Computed values

Crystal & Space group & System & Method & Remark & Result \\
\hline
As1 In4 P3 & Pm-3m, cubic & under uniaxial strain of -2% in the [110] direction & r²SCAN+D3(BJ) & - & DOS within ~0.2 eV of E$_F$ 0.540 states/eV per atom \\
Ge3 Pb4 Si1 & R3m, rhombohedral & at the lattice parameters of Sn$_4$SiGe$_3$ & DFT-r2SCAN & - & DOS within ~0.2 eV of E$_F$ 0.198 states/eV per atom \\
In1 N1 Zr2 & P6$_3$/mmc, hexagonal & under uniaxial strain of -0.75% in the [0001] direction & WC & - & DOS within ~0.2 eV of E$_F$ 0.420 states/eV per atom \\
TiMoTe4 & P-6m2 & - & DFT-r2SCAN & - & DOS within ~0.2 eV of E$_F$ 0.234 states/eV per atom \\
CaAuZn2 & R3m & - & r²SCAN+SOC & - & DOS within ~0.2 eV of E$_F$ 0.442 states/eV per atom; Fermi velocity averaged over the Fermi surface 7.172 10⁵ m/s \\
SrPd2SiSb & I4mm & - & DFT-HSE06 & - & DOS within ~0.2 eV of E$_F$ 0.362 states/eV per atom; Hill-averaged shear modulus G$_H$ 35.44 GPa; Young's modulus E in the Hill approximation 93.61 GPa; stiffness matrix element C11 149.1 GPa; stiffness matrix element C12 39.58 GPa; stiffness matrix element C13 68.11 GPa \\
Pd6Ge2Si & P-6 & - & HSEsol & - & DOS within ~0.2 eV of E$_F$ 0.158 states/eV per atom \\
Cu1 In4 & Pm-3m, cubic & - & DFT (LDA) & doubtful & DOS within ~0.2 eV of E$_F$ 0.376 states/eV per atom \\
Cu2 In1 Mg3 & P4/mmm, tetragonal & (001) in-plane biaxial strain of -1.5% & MS0 & - & DOS within ~0.2 eV of E$_F$ 0.290 states/eV per atom \\
HfCoNiSi3 & R3m & at 2 GPa & DFT-HSE06 & - & DOS within ~0.2 eV of E$_F$ 0.256 states/eV per atom \\
C3 Ti1 V1 W1 & P3m1, trigonal & (10-10) in-plane biaxial strain of -0.5% & TPSS & - & DOS within ~0.2 eV of E$_F$ 0.473 states/eV per atom \\
Co1 Cu1 Ge2 Hf2 & P3m1, trigonal & - & HISS+SOC & - & DOS within ~0.2 eV of E$_F$ 0.171 states/eV per atom \\
C4 Hf1 Nb1 Si2 & P3m1, trigonal & (0001) in-plane biaxial strain of -0.75% & optB88-vdW & - & DOS within ~0.2 eV of E$_F$ 0.379 states/eV per atom; E$_{strained}$ − E$_{unstrained}$ 1.562 meV atom⁻¹; average in-plane normal stress (+ tensile, − compressive) -2.604 GPa \\
Se2 Sn1 Te2 Zr1 & P2/m, monoclinic & - & r²SCAN+rVV10 & - & DOS within ~0.2 eV of E$_F$ 0.300 states/eV per atom \\
Fe4 Nb1 Pd1 & F-43m, cubic & - & PBEsol+SOC & - & DOS within ~0.2 eV of E$_F$ 1.072 states/eV per atom; maximum local spin moment 1.978 μ_B; maximum on-site orbital magnetic moment (absolute value) 0.052 μ_B \\
VIrCo & P63/mmc & +1.5% biaxial strain in the (0001) plane & DFT-r2SCAN & - & DOS within ~0.2 eV of E$_F$ 0.655 states/eV per atom; E$_{strained}$ − E$_{unstrained}$ 10.85 meV atom⁻¹; average in-plane normal stress (+ tensile, − compressive) 9.209 GPa \\